DFT results

Si substituting for Al in L12 TiAl3 (space group Pm-3m) (1 in 48) was studied in r²SCAN, where its density of states within about 0.4 eV of the Fermi level equals 0.508 states/eV per atom.
InAl3As3Sb(11-20) (space group P3m1) (8.3-Å-thick slab) was studied in LDA (remark: doubtful: it includes the strain energy of another functional's geometry), where its surface energy equals 0.67 J/m².
Within r²SCAN, a neutral Bi antisite on the La site (site 1 of 3) in La7Bi3N2 (space group I4/mmm) (calculated in a cell of 24 atoms) is found to have a largest shift of a host atom of 0.528 Å.
Y3Co(001) (space group Pnma) (9.3-Å-thick slab) was studied in BEEF-vdW, where its work function equals 3.47 eV.
Within r²SCAN+D3(BJ), a sheet of GaAlSe3 (space group C2/m) (2 layers) is found to have a hole mass (harmonic mean over directions) of 2.484 m_e.
Within SevenNet-0 (machine-learned potential), Hf substituting for V in VIr3 (space group Pm-3m) (1 in 8) is found to have a substitution energy of -1.21 eV.
Within HSE06, Sc3CoIn2(110) (space group P4/mmm) (6.7-Å-thick slab) (remark: doubtful: it includes the strain energy of another functional's geometry) is found to have a surface energy of 1.35 J/m².
YCoGe2(100) (space group Cmcm) (8.2-Å-thick slab) was studied in PBEsol, where its work function equals 3.85 eV.
PdTl2Cl6(111) (space group Fm-3m) (11.2-Å-thick slab) was studied in HSE03, where its electron affinity equals 5.45 eV.
Within PET-OMat-S (machine-learned potential), Li2Mg3CdSc2Te8 (space group C2) is found to have a formation energy of -0.90 eV per atom.
Within SG4, the (0001) surface of Nb2W4Mo3 (space group P-3m1) (8.2 Å film) is found to have a surface energy of 3.48 J/m².
Mn2Ag2AlS6(010) (space group C2/m) (5.1-Å-thick slab) was studied in PET-OMat-S (machine-learned potential), where its surface energy equals 0.47 J/m².
Cd substituting for Tl in Li2TlI3 (space group P-4m2) (1 in 4) was studied in PBEsol, where its net spin moment of the cell equals 0.980 μB and its largest spin moment on one atom equals 0.506 μB.
Within HSE06, a neutral missing Mg atom (site 3 of 5) in Mg14AgIn (space group P4/mmm) (calculated in a cell of 32 atoms) is found to have a density of states within about 0.4 eV of the Fermi level of 0.386 states/eV per atom.
A neutral Zn antisite on the Mg site in MgCdZn2O4 (space group P-42m) (calculated in a cell of 32 atoms) was studied in DD-r²SCANH, where its computed widest gap near the Fermi level equals 3.151 eV and its computed gap between filled and empty levels equals 3.151 eV.
A neutral missing Sc atom (8-fold site) in Sc4PdAg3 (space group P4/mmm) (calculated in a cell of 32 atoms) was studied in PBEsol, where its density of states within about 0.4 eV of the Fermi level equals 0.925 states/eV per atom.
Au on the Ni site in Heusler LiNi2Ge (1 out of 16) was studied in PBEsol, where its substitution energy equals 0.69 eV.
Within HISS, the (11-20) surface of Y2Ni2Se (space group R-3m) (7.8 Å film) is found to have a magnetic moment of 0.17 μB per atom.
Within r²SCAN, Hf on the Zr site in a sheet of ZrTiS4 (1 out of 6) is found to have an ionization energy of 6.46 eV.
Within HISS, CaTiN2(100) (space group Pmmn) (9.0-Å-thick slab) is found to have an ionization energy of 4.47 eV.
Within BEEF-vdW, LaFeSi2(100) (space group Cmcm) (8.2-Å-thick slab) is found to have a work function of 3.78 eV.
A neutral C interstitial in La2MnRh4Ge3 (space group P-4m2) (30-atom cell) was studied in r²SCAN (remark: not the ground state), where its largest shift of a host atom equals 0.252 Å.
Cr on a lattice site in α-titanium (space group P63/mmc) (1 out of 36) was studied in PBEsol, where its density of states within about 0.4 eV of the Fermi level equals 1.316 states/eV per atom, its spin polarisation near the Fermi level equals 3.57 %, its net spin moment of the cell equals 2.752 μB and its largest spin moment on one atom equals 2.299 μB.
YPd2Ga(001) (space group Pnma) (8.3-Å-thick slab) was studied in PBEsol, where its work function equals 3.81 eV.
Mn3Fe4 (space group R3m) was studied in r²SCAN+rVV10 (remark: not the ground state; doubtful: the cells may be in different spin or electronic states, so their differences needn't come from the stated change), where its density of states within about 0.4 eV of the Fermi level equals 0.889 states/eV per atom.
A sheet of Bi2S2Se (space group R-3m) (1 layer) was studied in r²SCAN+D3(BJ), where its formation energy equals -0.40 eV per atom.
Within PBEsol, KCl2(001) (space group C2/m) (8.8-Å-thick slab) is found to have a computed smallest direct gap of 2.570 eV.
Within r²SCAN+D3(BJ), Rh8Sn(001) (space group I4/mmm) (5.8-Å-thick slab) is found to have a work function of 4.92 eV.
Ge5Si5C2 (space group P1) was studied in GFN1-xTB (tight binding), where its density of states within about 0.4 eV of the Fermi level equals 0.165 states/eV per atom.
Within vdW-DF3-opt1, Sc6SiS5 (space group C2/m) is found to have a density of states within about 0.4 eV of the Fermi level of 0.449 states/eV per atom.
A (101) film of Co2PtNi2Al5 (about 8 Å thick (on the ordered crystal's own axes), with Si for the outermost Al) was studied in r²SCAN (remark: doubtful), where its work function equals 4.48 eV.
Within HSE06, SrNi4Sn2 (space group I4/mcm) is found to have a computed band gap of 0.00 eV.